W2Fe3P in P63/mmc, neutral Fe-on-P antisite, 36-atom cell
functional: r²SCAN
average displacement of first-nearest-neighbor atoms away from the defect site: 0.039 angstrom
maximum atomic displacement in the host lattice: 0.048 angstrom

PdAg3 in Pmmn, Ag_Pd⁰ defect, supercell size: 32 atoms
functional: r²SCAN
average displacement of first-nearest-neighbor atoms away from the defect site: 0.016 angstrom
maximum atomic displacement in the host lattice: 0.018 angstrom

ScTiSnN in P-3m1, Sn_Ti⁰ defect, supercell size: 32 atoms
functional: r²SCAN
average displacement of first-nearest-neighbor atoms away from the defect site: 0.273 angstrom
maximum atomic displacement in the host lattice: 0.275 angstrom

Ge3Si2 in I-4m2, V_Ge⁰ defect (site 3 of 4), supercell size: 30 atoms
functional: r²SCAN
average displacement of first-nearest-neighbor atoms away from the defect site: -0.644 angstrom
maximum atomic displacement in the host lattice: 2.336 angstrom

Ca2ScAg3 in P4/mmm, neutral Ca vacancy, 24-atom cell
functional: r²SCAN
average displacement of first-nearest-neighbor atoms away from the defect site: -0.086 angstrom
maximum atomic displacement in the host lattice: 0.422 angstrom

V2RhC in P6_3/mmc, Rh_V⁰ defect, supercell size: 32 atoms
functional: r²SCAN
average displacement of first-nearest-neighbor atoms away from the defect site: 0.081 angstrom
maximum atomic displacement in the host lattice: 0.082 angstrom

Ca4Ag3Bi8 in P-4m2, V_Ca⁰ defect (11-fold site), supercell size: 30 atoms
functional: GGA-PBEsol
average displacement of first-nearest-neighbor atoms away from the defect site: -0.108 angstrom
maximum atomic displacement in the host lattice: 0.647 angstrom

Mg12In3Ga in P4/mmm, In_Mg⁰ defect (site 5 of 5), supercell size: 32 atoms
functional: r²SCAN
average displacement of first-nearest-neighbor atoms away from the defect site: 0.020 angstrom
maximum atomic displacement in the host lattice: 0.078 angstrom

Ti3NbPt12 in P4/mmm, V_Ti⁰ defect (site 1 of 2), supercell size: 32 atoms
functional: r²SCAN
average displacement of first-nearest-neighbor atoms away from the defect site: -0.014 angstrom
maximum atomic displacement in the host lattice: 0.194 angstrom

La2Au4Ga3Sb in P-4m2, neutral Ga vacancy (5-fold site), 30-atom cell
functional: r²SCAN
average displacement of first-nearest-neighbor atoms away from the defect site: -0.422 angstrom
maximum atomic displacement in the host lattice: 2.017 angstrom

CdZn5S6 in Cm, V_S⁰ defect (site 5 of 6), supercell size: 24 atoms
functional: r²SCAN
average displacement of first-nearest-neighbor atoms away from the defect site: -0.167 angstrom
maximum atomic displacement in the host lattice: 0.988 angstrom

Ca2LaTaN4 in Pmn21, neutral La vacancy, 32-atom cell
functional: HSE
average displacement of first-nearest-neighbor atoms away from the defect site: 0.178 angstrom
maximum atomic displacement in the host lattice: 0.304 angstrom

Ga3AlSe2S2 in P3m1, neutral Ga-on-Se antisite (site 1 of 2), 32-atom cell
functional: r2SCAN+D3(BJ)
average displacement of first-nearest-neighbor atoms away from the defect site: 0.170 angstrom
maximum atomic displacement in the host lattice: 0.196 angstrom

Zn7Se6Te in Imm2, V_Zn⁰ defect (site 3 of 4), supercell size: 28 atoms
functional: r²SCAN
average displacement of first-nearest-neighbor atoms away from the defect site: -0.151 angstrom
maximum atomic displacement in the host lattice: 0.164 angstrom

ZrTi4NbN6 in P3m1, neutral N vacancy (site 3 of 6), 48-atom cell
functional: r²SCAN
average displacement of first-nearest-neighbor atoms away from the defect site: 0.045 angstrom

Ti5Ru6Zn in Immm, Zn_Ti⁰ defect (site 1 of 3), supercell size: 24 atoms
functional: r²SCAN
average displacement of first-nearest-neighbor atoms away from the defect site: 0.013 angstrom
maximum atomic displacement in the host lattice: 0.055 angstrom

GaAlP2 in P3m1, V_Al⁰ defect, supercell size: 36 atoms
functional: r²SCAN
average displacement of first-nearest-neighbor atoms away from the defect site: -0.030 angstrom
maximum atomic displacement in the host lattice: 0.079 angstrom

PdAu3Cu2In3 in P-62m, V_In⁰ defect, supercell size: 27 atoms
functional: r²SCAN
average displacement of first-nearest-neighbor atoms away from the defect site: -0.103 angstrom
maximum atomic displacement in the host lattice: 0.272 angstrom

K2TlCl3 in Immm, neutral K-on-Tl antisite, 30-atom cell
functional: HSE
average displacement of first-nearest-neighbor atoms away from the defect site: -0.050 angstrom
maximum atomic displacement in the host lattice: 0.056 angstrom

Ba2AuZn3 in Fmmm, neutral Au vacancy, 36-atom cell
functional: r²SCAN
average displacement of first-nearest-neighbor atoms away from the defect site: 0.193 angstrom
maximum atomic displacement in the host lattice: 0.202 angstrom

La6CN2O3 in C2/m, V_La⁰ defect (next to 3 N and 3 O), supercell size: 36 atoms
functional: r²SCAN
average displacement of first-nearest-neighbor atoms away from the defect site: 0.300 angstrom
maximum atomic displacement in the host lattice: 0.346 angstrom

Cs2RuCl2Br4 in I4/mmm, Cl_Br⁰ defect, supercell size: 36 atoms
functional: r²SCAN
average displacement of first-nearest-neighbor atoms away from the defect site: 0.001 angstrom
maximum atomic displacement in the host lattice: 0.057 angstrom

Pd3Ni in P4/mmm, Pd_Ni⁰ defect, supercell size: 32 atoms
functional: r²SCAN
average displacement of first-nearest-neighbor atoms away from the defect site: 0.040 angstrom
maximum atomic displacement in the host lattice: 0.064 angstrom

In3Ga4P6As in Cm, V_In⁰ defect (site 2 of 3), supercell size: 28 atoms
functional: r²SCAN
average displacement of first-nearest-neighbor atoms away from the defect site: -0.224 angstrom
maximum atomic displacement in the host lattice: 0.245 angstrom